Simulation summary

δ′-Ti<sub>2</sub>N, biaxially strained by +2% in the (001) plane, cell otherwise fixed | MN15-L | DOS within ~0.2 eV of E<sub>F</sub> 0.395 states/eV per atom
orthorhombic YScGe<sub>2</sub> (Amm2) | r2SCAN+SOC | DOS within ~0.2 eV of E<sub>F</sub> 0.475 states/eV per atom | Fermi velocity averaged over the Fermi surface 4.764 10⁵ m/s
Mo2Al3 (C2/m) | DFT (LDA) | DOS within ~0.2 eV of E<sub>F</sub> 0.668 states/eV per atom
hexagonal HfAu<sub>2</sub> (P6/mmm), keeping the HfCu<sub>2</sub> lattice | r2SCAN+SOC | DOS within ~0.2 eV of E<sub>F</sub> 0.444 states/eV per atom | Fermi velocity averaged over the Fermi surface 6.031 10⁵ m/s
orthorhombic SnWO<sub>5</sub> (Amm2), keeping the IrWO<sub>5</sub> lattice | TPSS | DOS within ~0.2 eV of E<sub>F</sub> 0.115 states/eV per atom
orthorhombic Ru<sub>2</sub>C (Pnnm), keeping the Co<sub>2</sub>C lattice | DFT-PBEsol | DOS within ~0.2 eV of E<sub>F</sub> 0.796 states/eV per atom
hexagonal Sc<sub>3</sub>AgAl<sub>3</sub>Ge<sub>2</sub> (P-62m) | WC | DOS within ~0.2 eV of E<sub>F</sub> 0.557 states/eV per atom
Hf6PtAl2 (P-62m), -1% biaxial strain in the (11-20) plane | DFT-HSE06 | DOS within ~0.2 eV of E<sub>F</sub> 0.557 states/eV per atom | energy relative to the unstrained structure 2.899 meV atom⁻¹ | mean biaxial stress (tension positive) -2.366 GPa
trigonal CoPdNi<sub>4</sub> (P3m1), -1.2% uniaxial deformation along [11-20] | DFT (LDA) | DOS within ~0.2 eV of E<sub>F</sub> 1.486 states/eV per atom | spin polarisation in the vicinity of the Fermi level -73.42 % | largest local spin magnetic moment μ<sub>spin</sub> 1.668 μ_B
monoclinic Cd<sub>2</sub>GaAl<sub>2</sub> (P2/m) | mBEEF | DOS within ~0.2 eV of E<sub>F</sub> 0.380 states/eV per atom
monoclinic ZrTiGeSi<sub>3</sub> (C2) | DFT-HSE06 | DOS within ~0.2 eV of E<sub>F</sub> 0.282 states/eV per atom
tetragonal MoRhPt<sub>2</sub>Al<sub>4</sub> (P4mm) | DFT-r2SCAN | DOS within ~0.2 eV of E<sub>F</sub> 0.572 states/eV per atom
orthorhombic Co<sub>3</sub>Al<sub>2</sub>Ge (Cmmm), keeping the Co<sub>3</sub>Ga<sub>2</sub>Ge lattice | r2SCAN+rVV10 | DOS within ~0.2 eV of E<sub>F</sub> 0.318 states/eV per atom | spin polarisation in the vicinity of the Fermi level 39.75 % | largest local spin magnetic moment μ<sub>spin</sub> 0.692 μ_B
rhombohedral Mg<sub>3</sub>TiRh<sub>4</sub> (R-3m) | DFT-r2SCAN | DOS within ~0.2 eV of E<sub>F</sub> 0.392 states/eV per atom
cubic AgSF<sub>6</sub> (Fm-3m) | DFT-PBEsol | DOS within ~0.2 eV of E<sub>F</sub> 0.173 states/eV per atom | G<sub>H</sub> 9.86 GPa | polycrystalline Young's modulus (Hill) 27.20 GPa | c<sub>11</sub> 79.04 GPa | c<sub>12</sub> 17.10 GPa | c<sub>44</sub> 3.40 GPa
trigonal RhPt<sub>2</sub>Sn<sub>2</sub> (P-3m1) | AM05 | DOS within ~0.2 eV of E<sub>F</sub> 0.563 states/eV per atom
orthorhombic Y<sub>2</sub>PdNiAl<sub>4</sub> (Amm2), keeping the Y<sub>2</sub>PdAuAl<sub>4</sub> lattice | DFT-HSE06 | DOS within ~0.2 eV of E<sub>F</sub> 0.425 states/eV per atom
hexagonal ZnMoN<sub>2</sub> (P6<sub>3</sub>mc) | optB86b-vdW | DOS within ~0.2 eV of E<sub>F</sub> 0.032 states/eV per atom
rhombohedral Au<sub>2</sub>SnSb (R3m) | HISS | DOS within ~0.2 eV of E<sub>F</sub> 0.407 states/eV per atom | Fermi velocity averaged over the Fermi surface 10.40 10⁵ m/s
hexagonal TiNiAs (P6<sub>3</sub>/mmc), keeping the HfNiAs lattice | AM05 | DOS within ~0.2 eV of E<sub>F</sub> 0.852 states/eV per atom | largest local spin magnetic moment μ<sub>spin</sub> 0.000 μ_B
tetragonal YC2 (I4/mmm), +1% uniaxial strain along [110] | MS2 | DOS within ~0.2 eV of E<sub>F</sub> 0.255 states/eV per atom | Fermi velocity averaged over the Fermi surface 9.307 10⁵ m/s
tetragonal MoGe<sub>2</sub>, under +1.5% shear between [001] and [100] | r2SCAN+D3(BJ)-ATM | DOS within ~0.2 eV of E<sub>F</sub> 0.153 states/eV per atom | Fermi velocity averaged over the Fermi surface 4.310 10⁵ m/s | energy relative to the unstrained structure 1.763 meV atom⁻¹ | τ<sub>shear</sub> 2.518 GPa
cubic TiCo<sub>4</sub>Ga (F-43m), keeping the LuCo<sub>4</sub>Ga lattice | mBEEF (remark: doubtful) | DOS within ~0.2 eV of E<sub>F</sub> 1.000 states/eV per atom | spin polarisation in the vicinity of the Fermi level -49.10 % | largest local spin magnetic moment μ<sub>spin</sub> 1.594 μ_B
rhombohedral V<sub>2</sub>Nb<sub>5</sub> (R-3m) | BEEF-vdW | DOS within ~0.2 eV of E<sub>F</sub> 1.567 states/eV per atom